LiTl2AlCl6 (Fm-3m) by DFT (PBEsol) -> VRH Poisson's ratio 0.276, longitudinal sound speed in the polycrystalline material 3.314 km/s, shear sound speed (polycrystalline) 1.844 km/s, elastic Debye temperature θD 216.2 K